DFT results

gallium arsenide (110) grown on germanium(110); r2SCAN+rVV10 with dielectric-dependent hybrid r2SCAN band edges; valence band step from Ge to GaAs: -0.62 eV [expt.: the interface of GaAs with Ge: valence band offset 0.52 eV (Ge's edge is the higher)]
CdLu/a-ZrO2 gate stack; r2SCAN with HSE06 band edges (remark: a learned potential made the glass; doubtful); hole injection barrier: 4.338 eV
I41/amd HfSiO4(100) on Fdd2 Au2O3(100); r2SCAN+rVV10; work of separation: 0.63 J m-2; minimum atom–atom distance between film and substrate: 1.94 Å; interface dipole potential: -0.35 eV
zinc gallium selenide (100) grown on zinc germanium nitride (010); r2SCAN+rVV10 with HSE06 band edges; valence band step from ZnGeN2 to ZnGa2Se4: -0.60 eV; conduction band step from ZnGeN2 to ZnGa2Se4: -1.44 eV